First-principles data

| Compound | Space group | Functional | Remark | Result |
|---|---|---|---|---|
| Ge2HfO4 | P4_2/mbc | DFT (PBEsol) | - | C33 190.3 GPa; C44 33.14 GPa; ν (Hill average) 0.351 |
| LuZnNO | P4/mmm | DFT (PBEsol) | - | C33 425.4 GPa; C44 107.3 GPa; ν (Hill average) 0.238; polycrystalline P-wave velocity 5.782 km s⁻¹; polycrystalline transverse sound velocity 3.389 km s⁻¹; elastic Debye temperature θD 491.9 K |
| GaLi2O2F | P-3m1 | DFT (PBEsol) | - | C33 182.6 GPa; C44 50.19 GPa; ν (Hill average) 0.238; polycrystalline P-wave velocity 6.939 km s⁻¹; polycrystalline transverse sound velocity 4.069 km s⁻¹; elastic Debye temperature θD 654.5 K |
| AlTiH6 | R-3 | r2SCAN meta-GGA | doubtful: it relaxed to a cell whose proportions differ from the given one's by over 8% | C33 129.6 GPa; C44 43.33 GPa; ν (Hill average) 0.227; polycrystalline P-wave velocity 5.816 km s⁻¹; polycrystalline transverse sound velocity 3.455 km s⁻¹; elastic Debye temperature θD 564.5 K |
| BaHgIn3 | I-4m2 | HISS | - | C33 71.86 GPa; C44 16.20 GPa; ν (Hill average) 0.311; polycrystalline P-wave velocity 2.861 km s⁻¹; polycrystalline transverse sound velocity 1.498 km s⁻¹; elastic Debye temperature θD 161.8 K |
| Bi2LaLi2Na | P-3m1 | DFT (PBEsol) | - | C33 63.04 GPa; C44 32.15 GPa; ν (Hill average) 0.186; polycrystalline P-wave velocity 3.431 km s⁻¹; polycrystalline transverse sound velocity 2.130 km s⁻¹; elastic Debye temperature θD 238.6 K |
| HgNiYSi2 | I-4m2 | HSE06 hybrid DFT | - | C33 214.5 GPa; C44 68.93 GPa; ν (Hill average) 0.290; polycrystalline P-wave velocity 4.989 km s⁻¹; polycrystalline transverse sound velocity 2.711 km s⁻¹; elastic Debye temperature θD 348.6 K |
| Zr2SSe2Te | P3m1 | rVV10 | - | C33 43.41 GPa; C44 10.60 GPa; ν (Hill average) 0.251 |
| SnCd5S5Te | P3m1 | r2SCAN meta-GGA | - | C33 130.9 GPa; C44 4.64 GPa; ν (Hill average) 0.415; polycrystalline P-wave velocity 3.830 km s⁻¹; polycrystalline transverse sound velocity 1.461 km s⁻¹; elastic Debye temperature θD 174.8 K |
| VIrRh | P63/mmc | DFT (PBEsol) | - | C33 545.6 GPa; C44 105.5 GPa; ν (Hill average) 0.308; polycrystalline P-wave velocity 5.799 km s⁻¹; polycrystalline transverse sound velocity 3.055 km s⁻¹; elastic Debye temperature θD 427.3 K |
| SnAlKO4 | I-4 | DFT (PBEsol) | - | C33 32.47 GPa; C44 15.31 GPa; ν (Hill average) 0.318; polycrystalline P-wave velocity 4.045 km s⁻¹; polycrystalline transverse sound velocity 2.092 km s⁻¹; elastic Debye temperature θD 268.0 K |
| WNbSe2Te2 | P3m1 | rVV10 | - | C33 55.51 GPa; C44 12.38 GPa; ν (Hill average) 0.258 |
| NaGeAs | P3m1 | PBEsol+D3 | - | C33 52.33 GPa; C44 16.97 GPa; ν (Hill average) 0.240; polycrystalline P-wave velocity 4.137 km s⁻¹; polycrystalline transverse sound velocity 2.419 km s⁻¹; elastic Debye temperature θD 281.8 K |
| AlSbO4 | I-4 | DFT (PBEsol) | - | C33 31.93 GPa; C44 10.33 GPa; polycrystalline P-wave velocity 3.290 km s⁻¹; polycrystalline transverse sound velocity 1.973 km s⁻¹; elastic Debye temperature θD 243.0 K |
| ZnCdSeTe | R3m | DFT (PBEsol) | - | C33 88.86 GPa; C44 16.72 GPa; ν (Hill average) 0.331; polycrystalline P-wave velocity 3.692 km s⁻¹; polycrystalline transverse sound velocity 1.855 km s⁻¹; elastic Debye temperature θD 203.9 K |
| CuMg3Ca2 | R-3m | DFT (PBEsol) | - | C33 60.78 GPa; C44 20.45 GPa; direction-averaged Drude plasma frequency 5.045 eV; ħω_p,ab 5.104 eV; intraband plasma energy for polarisation parallel to the c axis 4.927 eV; bulk resistivity × MFP, directional mean 12.96 10⁻¹⁶ Ω m² |